DFT results

PBEsol run on orthorhombic HgZn3Te4 in Amm2, No. 38 finished: lattice parameter along the a axis = 4.369 Å, b = 8.742 Å, unit-cell parameter c = 12.37 Å, mass density = 6.378 g/cm³, average distance from each atom to its closest neighbor = 2.652 Å, minimum first-shell distance around Hg = 2.774 Å